## CHfNZr in R3m, rhombohedral
DFT (PBE) results
density of states within about 0.4 eV of the Fermi level: 0.240 states/eV per atom

## HfN6Zr5 in P-6m2, hexagonal
optB88-vdW results
density of states within about 0.4 eV of the Fermi level: 0.283 states/eV per atom

## CuO in P42/mmc, tetragonal, with +1% equibiaxial strain applied parallel to (001)
revPBE+D3(BJ) results
density of states within about 0.4 eV of the Fermi level: 0.574 states/eV per atom

## WC-type NNb, substitutional C impurity at the N site (C(N)), (0001)-oriented, in-plane biaxial strain of +1.5%, 1 of 18 sites doped
DFT (PBE) results
remark: doubtful
density of states within about 0.4 eV of the Fermi level: 0.200 states/eV per atom

## Mo in Im-3m, W substituting for Mo, 12.5% W
DFT-LDA results
density of states within about 0.4 eV of the Fermi level: 0.589 states/eV per atom

## HfTaTe4, isolated sheet
DFT (PBEsol) results
density of states within about 0.4 eV of the Fermi level: 0.479 states/eV per atom

## AgCa in Cmcm, orthorhombic
r2SCAN meta-GGA results
density of states within about 0.4 eV of the Fermi level: 0.527 states/eV per atom

## CoTe in P63/mmc, hexagonal
DFT (PBE) results
remark: doubtful: the average over energy may be far from the value at the Fermi level itself, and can even change the other way
density of states within about 0.4 eV of the Fermi level: 0.856 states/eV per atom